DFT results

amorphous SiO2 with 4.1 OH/nm², bis(cyclopentadienyl)ruthenium adsorbed on a full inhibitor layer of trimethoxy(propyl)silane (bound by Si(nPr)(OMe)3 + H* → SiC5H13O2* + CH4O; 2.8 per nm²), less one molecule per cell,, 1.45 nm² supercell, gas pressure 10 Pa by transition-state theory on ωB97M-V//r2SCAN+rVV10 (remark: not checked against measurements; one patch of a glass that a learned potential made; the slab has a lower form; with estimated vibrations) -> log10 of the equilibrium fractional coverage by the intact molecule at 250 °C, ignoring reactions -5.4
substitutional N at the O site in low-density amorphous InGaZnO4 (ρ = 4.75 g/cm³), parent site O, CN = 3: Ga (1.82 Å), In (2.15 Å), In (2.16 Å) by DFT (r2SCAN) (remark: a learned potential made the glass; not checked against measurements, and a related check on crystals missed; a single hole may be bound too weakly; one site in one model; the holes would rather be in the valence band) -> donor ionization energy (+1/0) 1.64 eV, transition level ε(+1/0) measured from the VBM -0.04 eV
Mo(cyclo[CCHCHCHCHCH])(C6H6) adsorbed on Mo(321) by optB88-vdW//rev-vdW-DF2 (remark: the same calculation in rev-vdW-DF2 missed its lab check) -> E_f [reference phases: Mo(s), CH4(g), H2(g)] 9.16 eV
substrate-free HfO2 film 5 cation layers thick, cut parallel to the (111) plane of the monoclinic P21/c crystal, surface loading of 1 H2O for every 49 Å² of each face by r2SCAN on r2SCAN+rVV10 geometries (remark: not checked against measurements) -> energy measured from the monoclinic (P21/c) bulk and a reservoir of free H2O at 0 K 275.6 meV per cation
diamond cubic Si (Fd-3m), interstitial N atom (N_i), spin state with total moment 0 μB for defect charge +1 and 1 μB for defect charge 0 by hybrid DFT (HSE06) (remark: other motions may carry the capture; such barriers missed their lab check, and real ones can be far lower) -> Marcus activation energy for electron capture by the defect in charge state +1 0.48 eV
Al(C2H5)3Cl adsorbed on the Al/Ir-terminated IrAl(110) surface by optB88-vdW//rev-vdW-DF2 (remark: the same calculation in rev-vdW-DF2 missed its lab check; a bond is so stretched that an adsorbate may be little more than its pieces; some starts fell apart, so it may be short-lived) -> formation energy referenced to solid Al and gas-phase CH4, HCl and H2 1.37 eV
clean RuAl(110), Cl atom (bonded to Al and 2 Ru of the surface; one of 2 alike) of reacted InCl3 (split into ClIn (on Ru) and 2 × Cl (on Al and Ru)), 1.00 nm⁻² coverage by r2SCAN on r2SCAN+rVV10 geometries (remark: other products may be lower) -> ground-state partial charge on Cl from Bader analysis -0.64 e, Bader charge on core-ionised Cl, counting the hole's positive charge -0.11 e, Bader electrons gained by the adsorbate upon core-hole creation (overestimates the charge transfer) 0.59
bare (0001) face of ruthenium, reaction Ru(dmbd)(CO)3 → Ru(dmbd)(CO)2* + CO* (Ru(dmbd)(CO)3 = tricarbonyl(2,3-dimethylbutadiene)ruthenium) at a full inhibitor layer of aniline (bound by aniline → C6H6N* + ½ H2; 1.9 per nm²), 1.57 nm² surface unit cell by r2SCAN+rVV10 -> net Bader charge of the reacting C atom at the TS 0.43 e
the reactant complex of the gas-phase reaction HfI4 + cyclo[OSiH2OSiH2] → Hf(OSiH2OSiH2I)I3, singlet; second reactant: a molecular model of a siloxane ring of two Si; surface modeled: silica by PBE0-D3(BJ)//ωB97X-D3(BJ) (remark: not checked against measurements) -> relative enthalpy ΔH at 298 K (isolated reactants taken as zero) -87.3 kJ mol⁻¹
SiO2 on Si(111), Si atom (bonded to 3 O at 1.61 to 1.66 Å and 1 Si at 2.55 Å; 1.4 Å from the defect's centre; 2.8 Å into the amorphous SiO2 from the interface) at an O vacancy (charge 0; 3.8 Å into the amorphous SiO2 from the interface) in a stack by PBEsol ΔSCF on HSE06 geometries (remark: atoms' shifts narrowly missed their lab check; one small model of the interface; the frozen core made Si's shifts 12% too large in test molecules) -> Si 2p chemical shift relative to the same atom in the absence of the defect -0.51 eV, Si 2p core-level shift in the initial-state approximation, with respect to the same atom in the absence of the defect 0.04 eV, Si 2p chemical shift due to final-state effects, relative to the same atom in the defect-free system -0.55 eV
4H-SiC, N–P complex (N_C–P_Si), 4H polytype, charge 0, on the C site with 4 Si at 1.88 to 1.90 Å and the Si site with 4 C at 1.88 to 1.89 Å, atom: C with 1 P at 1.81 Å and 3 Si at 1.88 to 1.91 Å, 1.8 Å from the defect by DFT (r2SCAN) -> ground-state q_Bader(C) -2.49 e, Bader charge difference Δq of C (defective minus pristine crystal) 0.24 e
a-InGaZnO (In:Ga:Zn = 3:1:2), O atom (neighbours Zn at 1.91 Å (which has 4 O), In at 2.03 Å (4 O), In at 2.12 Å (5 O)), melt-quench model no. 3, without defects by r2SCAN ΔSCF (remark: not checked against measurements; a learned potential made the glass) -> oxygen 1s core-level binding energy minus its mean value in the film without defects -0.04 eV
gas-phase reaction SeMe(SMe) → SeMe + SMe by a collision-limit estimate on PBE0-D3(BJ) (remark: not checked against measurements) -> log10 of an upper bound on the high-pressure rate constant in s⁻¹ at 200 °C -8.3, log10 of an upper bound on the high-pressure rate constant in s⁻¹ at 300 °C -3.8, log10 of an upper bound on the high-pressure rate constant in s⁻¹ at 400 °C -0.6